First-principles data

formula; space group; case; functional; remark; result; experimental value
In2Al2PAs3; P-4m2; Te_P, substitution level 1/4; r2SCAN meta-GGA; -; "calculated largest Eg near the Fermi energy 1.246 eV; calculated E_LUMO − E_HOMO 0.000 eV"; -
PNO; P3_2; As_P, substitution level 1/18; PBEsol+D3; doubtful: it includes the strain energy of another functional's geometry; substitution energy 3.73 eV; -
UTcC2; Pnma; (001) facet, slab thickness = 16.4 Å; r2SCAN+SOC; -; calculated band-gap energy 0.00 eV; -
ordered InSb0.5P0.5; P-4m2; -; MACE-MPA-0 (machine-learned potential); -; "VRH shear modulus G 19.05 GPa; VRH-averaged elastic modulus E 50.61 GPa; mixing enthalpy with respect to F-43m InP and F-43m InSb 35.40 meV/atom; Poisson's ratio νH in the Hill approximation 0.328; longitudinal wave velocity of the polycrystalline aggregate 3.828 km/s; polycrystalline transverse sound velocity 1.935 km/s"; -
CdAl4P4Se; R3m; Va_Al^0 (site 4 of 4), 40-atom cell, chemical potentials of the pure elements; r2SCAN+D3(BJ)-ATM; doubtful: it includes the strain energy of another functional's geometry; formation energy E_f 5.42 eV; -
ordered Sn0.2Ge0.8; Cm; -; HSEsol; -; electronic density of states near the Fermi level (within about 0.4 eV) 0.019 states/eV per atom; -
spinel Mg2VO4; -; Ti_Mg, substitution level 1/8; r2SCAN meta-GGA; -; "electronic density of states near the Fermi level (within about 0.4 eV) 0.248 states/eV per atom; spin polarization near the Fermi level 99.53 %; M_tot per cell 6 μB; maximum local spin moment 1.449 μB"; -
zinc-blende BeS; F-43m; Ge substituting for S, 1 in 27; HSE06 hybrid DFT; -; "calculated largest Eg near the Fermi energy 1.311 eV; calculated E_LUMO − E_HOMO 0.000 eV; M_tot per cell 2 μB; maximum local spin moment 0.477 μB"; undoped BeS (F-43m): band gap 5.5 eV
MnNiSe3; R-3; -; PET-OMat-S (machine-learned potential); without LO-TO splitting; highest phonon wavenumber at q = 0 (without LO–TO splitting) 232 cm⁻¹; -
PtCuZn3Sn2; P6_3/mmc; Bi_Sn, substitution level 1/12; DFT (PBEsol); -; substitution energy 0.68 eV; -
In2Ga3N3As2; Cm; -; DFT (PBEsol); without LO-TO splitting; highest phonon wavenumber at q = 0 (without LO–TO splitting) 587 cm⁻¹; -
Y2CdSe4; I4_1/amd; S_Se, substitution level 1/16; r2SCAN meta-GGA; doubtful: it includes the strain energy of another functional's geometry; substitution energy -0.26 eV; -
Ti4TaAl5; P4/mmm; -; DFT (PBEsol); -; bulk elastic modulus 129 GPa; -
Hf2ZrTi3N6; Cm; Bi_Ti (site 3 of 3), 16.7% Bi-doped; HSE06 hybrid DFT; doubtful: the cells may differ in a second way, such as a distortion that only some of them made, so their differences needn't come from the stated change; electronic density of states near the Fermi level (within about 0.4 eV) 0.183 states/eV per atom; -
CdMg2O3; Cmc21; -; DFT (PBEsol); -; effective mass of electrons 0.29 m_0; -
PbSnO3; C2/c; neutral O vacancy (site 2 of 3), 40-atom cell, from the pure elements; HSE06 hybrid DFT; -; formation energy E_f 3.38 eV; -